First-principles data

According to revPBE, CoCuIn2 (P-6m2, no. 187) has a DOS near EF (about ±0.2 eV) of 0.660 states/eV per atom, a spin polarization near EF of -24.45 % and a maximum atom-resolved spin moment of 0.913 μ_B.

At the DFT (PBEsol) level, IrSn2 (Fm-3m, no. 225) (at 3 gigapascals) shows a DOS near EF (about ±0.2 eV) of 0.408 states/eV per atom and an average vF of 7.900 10⁵ m/s.

According to DFT (PBEsol), Sn3Si5 (Cm, no. 8) (in the Ge3Si5 lattice) (remark: doubtful) has a DOS near EF (about ±0.2 eV) of 0.050 states/eV per atom.

According to r2SCAN meta-GGA, SrPd2As2 (I4/mmm) (at 4 GPa) has a DOS near EF (about ±0.2 eV) of 0.360 states/eV per atom.

At the DFT-LDA level, SnPb2SiGe4 (Amm2, no. 38) (ε_biax = -0.75% in the (010) plane) (remark: doubtful: the average over energy may be far from the value at the Fermi level itself, and can even change the other way) shows a DOS near EF (about ±0.2 eV) of 0.059 states/eV per atom.

According to r2SCAN meta-GGA, a sheet of MoVS4 (uniaxial strain εyy = +1%, y in-plane and ⊥ shortest lattice vector) has a DOS near EF (about ±0.2 eV) of 0.449 states/eV per atom, an E_strain of 0.958 meV/atom and a uniaxial stress (tension positive) of 1.102 N/m.

According to DFT (PBEsol), Mn2CoNi (P2/m) has a DOS near EF (about ±0.2 eV) of 1.623 states/eV per atom and an average vF of 2.580 10⁵ m/s.

According to r2SCAN meta-GGA, CoFe (R-3m, no. 166) has a DOS near EF (about ±0.2 eV) of 0.747 states/eV per atom, an average vF of 3.631 10⁵ m/s, a spin polarization near EF of -66.89 % and a maximum atom-resolved spin moment of 2.753 μ_B. As measured, Fe0.5Co0.5 (B2, Pm-3m) has an ordered moment of 3 μB (for Fe, ordered alloy, approximate value, polarised neutron diffraction).

At the r2SCAN meta-GGA level, LaIrGe3 (I4mm, no. 107) (at 4 gigapascals) shows a DOS near EF (about ±0.2 eV) of 0.286 states/eV per atom.

At the optB86b-vdW level, Ba2ZrVS6 (P-3m1, no. 164) (in the Sr2ZrVS6 lattice) shows a DOS near EF (about ±0.2 eV) of 0.370 states/eV per atom, a spin polarization near EF of 51.59 % and a maximum atom-resolved spin moment of 0.463 μ_B.

According to r2SCAN meta-GGA, TaW2 (I4/mmm, no. 139) has a DOS near EF (about ±0.2 eV) of 0.410 states/eV per atom and an average vF of 7.321 10⁵ m/s.

At the DFT (PBEsol) level, PdPb4 (Ccce, no. 68) (-1% [010] uniaxial strain) (remark: doubtful) shows a DOS near EF (about ±0.2 eV) of 0.501 states/eV per atom and an E_strain of 0.274 meV/atom.

At the DFT-LDA level, NbTiN2 (P4/mmm, no. 123) shows a DOS near EF (about ±0.2 eV) of 0.444 states/eV per atom and an average vF of 8.129 10⁵ m/s.

At the DFT (PBE) level, Pt5AlP (P4/mmm, no. 123) (in the Pt5InP lattice) shows a DOS near EF (about ±0.2 eV) of 0.181 states/eV per atom.

At the revTPSS level, Ag2CoAl (P3m1, no. 156) shows a DOS near EF (about ±0.2 eV) of 0.542 states/eV per atom, an average vF of 4.450 10⁵ m/s and a spin polarization near EF of -32.60 %.

At the AM05 level, RuSi2 (Fm-3m, no. 225) shows a DOS near EF (about ±0.2 eV) of 0.735 states/eV per atom and an average vF of 5.654 10⁵ m/s.

At the WC level, CaNbO3 (Pm-3m, no. 221) (in the CaTiO3 lattice) shows a DOS near EF (about ±0.2 eV) of 0.202 states/eV per atom.

According to PBE+D3(BJ), InGaSe2Te (R3m, no. 160) has a DOS near EF (about ±0.2 eV) of 0.262 states/eV per atom.

At the r2SCAN meta-GGA level, ZrSe (P6_3/mmc, no. 194) (in the ZrTe lattice) shows a DOS near EF (about ±0.2 eV) of 0.510 states/eV per atom.

According to DFT (PBE), Hf2Zr2WC5 (R-3m, no. 166) has a DOS near EF (about ±0.2 eV) of 0.226 states/eV per atom.

According to AM05, Ti4CN3 (Cmmm) (-0.5% biaxial strain in the (100) plane) has a DOS near EF (about ±0.2 eV) of 0.345 states/eV per atom, an E_strain of 0.830 meV/atom and an average in-plane stress (σxx + σyy)/2 (tensile > 0) of -3.145 GPa.

At the r2SCAN meta-GGA level, Co3Ni4Cu3 (P3m1, no. 156) (ε_biax = -1% in the (0001) plane) shows a DOS near EF (about ±0.2 eV) of 0.719 states/eV per atom, a spin polarization near EF of -58.45 % and a maximum atom-resolved spin moment of 1.999 μ_B.

At the r2SCAN meta-GGA level, AgInTe2 (R3m, no. 160) shows a DOS near EF (about ±0.2 eV) of 0.408 states/eV per atom and an average vF of 6.449 10⁵ m/s.

According to DFT (PBEsol), SnGe (Pmma, no. 51) (remark: doubtful) has a DOS near EF (about ±0.2 eV) of 0.101 states/eV per atom.